{"formula": "BaSrNiBiO₆", "sg": "No. 119", "xc": "GGA-PBEsol", "atomic volume [Å³ per atom]": 13}
{"formula": "Ga₆AlN₇", "sg": "No. 160", "case": "point defect Si_N (site 1 of 7), 4.76% Si substitution", "xc": "mBEEF", "remark": "doubtful: the moment doesn't fit the electron count, so bands are partly filled on this k-mesh", "total spin moment ms of the cell [μ_B]": 0.750, "maximum site-projected spin moment [μ_B]": 0.147}